Simulation summary

With LAK, we obtain for intermetallic CuIn2 in Fm-3m a formation energy of -0.06 eV/atom.
Calculations on BeMgGe2As4 in I-42m with r2SCAN meta-GGA yield a formation energy of -0.26 eV/atom.